According to SevenNet-l3i5 (machine-learned potential), Ca₅LaAg₄Ga₂ (I4mm, No. 107) (large pair separation) has an E(pair) − E(isolated defects) of -0.267 eV.
According to vdW-DF3-opt2, Ti6Zn5CoN2 (Imma) (far pair) (remark: doubtful: it includes the strain energy of another functional's geometry) has an E(pair) − E(isolated defects) of -0.026 eV.
According to r2SCAN+D3(BJ), Hg2B23P10As10Sb5 (C2) (far pair) (remark: doubtful: the reference from which the result counts may be unsound) has an E(pair) − E(isolated defects) of -0.733 eV.
At the r2SCAN0 level, In₅GaAl₃As₉ (P1, No. 1) (large pair separation) (remark: doubtful: it includes the strain energy of another functional's geometry) shows an E(pair) − E(isolated defects) of -0.024 eV.